Calculated properties

crystal & space group & system & method & remark & result & experiment \\
\hline
TiO2(B) & #12 & Bi dopant on a Ti site (5-fold site), 1 out of 12 & DD-RSH-CAM & - & calculated largest spacing between adjacent energy levels near the Fermi level 1.978 eV; calculated gap between the highest occupied and lowest unoccupied levels 1.728 eV; total spin moment per cell 1 μB; maximum site-projected spin moment 0.159 μB & TiO2 (TiO2 (B), C2/m): band gap 3.0 eV (n-type) \\
hexagonal NiSrO3 & - & - & HISS+SOC & doubtful & hole effective mass (harmonic mean over directions) 2.096 m_e & - \\
EuZnSbF & P4/nmm & (101) surface, 7.7 Å film & r2SCAN & - & maximum site-projected spin moment 6.574 μB & - \\
ordered Hf0.5Zr0.5Se0.5Te1.5 & #8 & - & SCAN+rVV10 & - & density of states within about 0.2 eV of the Fermi energy 0.145 states/eV per atom & - \\
BiInAg4 & #216 & Al dopant on an In site, 1 out of 4 & PBEsol & - & calculated gap between the highest occupied and lowest unoccupied levels 0.000 eV & - \\
AlZn2Pd6La3 & #164 & (10-10) surface, slab thickness = 4.9 Å & PBEsol & - & γ_surf 1.14 J m-2 & - \\
SnCa2S4 & #55 & (100) surface, slab thickness = 10.6 Å & r²SCAN+D3(BJ) & - & ionisation energy 5.58 eV & - \\
ZnCu2O4 & #141 & Cd dopant on a Zn site, 1 out of 4 & r2SCAN & not the ground state & substitutional energy 1.19 eV & - \\
AgIrSc2 & #123 & In dopant on an Ir site, 1 out of 8 & PBEsol & - & substitutional energy 0.85 eV & - \\
La3AuGa3Ge2 & P-62m & - & PBEsol & - & density of states within about 0.2 eV of the Fermi energy 0.464 states/eV per atom; isotropic shear modulus μ (Hill approximation) 25.61 GPa; Hill-averaged Young's modulus 68.88 GPa; elastic stiffness coefficient c11 87.58 GPa; elastic stiffness coefficient c12 70.92 GPa; elastic stiffness coefficient c13 52.66 GPa & - \\
Ba4SiCl4 & C2/m & K substituting for Ba (next to 4 Cl and 2 Si), 1 in 12 & mBEEF & - & calculated largest spacing between adjacent energy levels near the Fermi level 0.572 eV; calculated gap between the highest occupied and lowest unoccupied levels 0.000 eV & - \\
NpAsSe & #129 & - & HSE06 & - & maximum site-projected spin moment 3.589 μB & - \\
Sn3Rh5 & #65 & - & GAM & - & density of states within about 0.4 eV of the Fermi energy 0.605 states/eV per atom & - \\
BSe & #42 & atomically thin sheet, 1 monolayer & r²SCAN+D3(BJ) & - & calculated energy band gap 2.99 eV & - \\
Sn12SrNa10 & #217 & Mg dopant on a Na site (4-fold site), 1 out of 20 & r²SCAN+SOC & doubtful: it includes the strain energy of another functional's geometry & substitutional energy 0.82 eV & - \\
Sc4C3 & #220 & - & optB86b-vdW & - & calculated largest spacing between adjacent energy levels near the Fermi level 0.332 eV; calculated gap between the highest occupied and lowest unoccupied levels 0.332 eV & - \\